Calculated properties

rhombohedral ordered Mg0.8Zn0.2Se (No. 160), temperature: 300, grain: 1, mass of: Se, mass: 127.6 by Boltzmann equation in r²SCAN+rVV10, with Se's mass set to 127.6 → mean lattice thermal conductivity in grains of 1 nm at 300 K by the Boltzmann equation in r2SCAN, with one element's mass changed 0.49 W/(m K)